compound & symmetry & functional & E_f [eV atom⁻¹] \\
\hline
MgTeO4 & I-4 & DFT (PBEsol) & -1.4 \\